DFT results

non-crystalline InGaZnO$_{4}$ formed by cooling at 270 kelvin per picosecond, O atom (bonded to 2 In, 1 Ga and 1 Zn; 2.51 Å from the defect) at interstitial H (charge -1; as a hydroxyl; nearest metals Ga at 2.4 Å, In at 2.6 Å, In at 2.6 Å, Zn at 3.0 Å and Ga at 3.2 Å)
functional: LAK on r2SCAN geometries
remark: such values missed their lab check; a learned potential made the glass; it may ionize in a larger cell; metals trap two of the electrons, and in HSE06 such forms are almost never as stable as charge +1; includes a lasting rearrangement of the glass; the sign means little, as η is near 1
¹⁷O quadrupolar coupling constant C_Q: 2.79 MHz

amorphous indium gallium zinc oxide with an atomic ratio of In:Ga:Zn = 1:3:2, O atom (bonded to 1 Ga and 3 Zn at 1.86 to 2.07 Å), melt-quench model no. 5, without defects
functional: r2SCAN with semicore states
remark: such values missed their lab check; a learned potential made the glass
¹⁷O quadrupolar coupling constant C_Q: -3.06 MHz